We ran r²SCAN ΔSCF on r²SCAN+rVV10 geometries on a C atom (in C12H31N4W; bonded to 3 H and N; 0.9 Å above the adsorbate-free surface's top heavy atom) of reacted W(NtBu)2(NMe2)2 (turned into C12H31N4W (with H from the slab, on O)) on amorphous Al2O3 with 7.2 OH per nm² (coverage 0.45 per nm²) (remark: its lab check passed, but had no case like this; one small patch, and a learned potential made the glass; the surface is metastable, as it has a lower form; other products may be lower) and found that its core-level C 1s binding energy (from the vacuum level of the adsorbate-free surface, calibrated to one measured line) is 291.53 eV.

When a C atom (bonded to 3 H and In; one of 2 alike) of intact adsorbed InMe3 on pristine NiSi(010) in the Pnma setting with b as the smallest lattice parameter (surface coverage 0.89 nm⁻²) is calculated with RPBE ΔSCF on r²SCAN+rVV10 geometries (remark: its lab check passed, but had no case like this; the thin slab distorts; the surface is metastable, as it has a lower form; partly dissociated, with a bond stretched by over 18%; at best metastable, as a reacted form is lower), the core-level C 1s binding energy (from the Fermi level, calibrated to one measured line) is 283.36 eV.